{"formula": "aqueous species LaBr(H₂O)₇²⁺", "case": "square antiprismatic, singlet", "xc": "ωB97M-V/SMD//B3LYP-D4 with no outer waters", "q_IAO(La) [e]": 1.67, "IAO partial charge on coordinated Br [e]": -0.66, "average net charge per water ligand from IAO population analysis [e]": 0.14, "most positive H atomic charge (IAO) [e]": 0.430}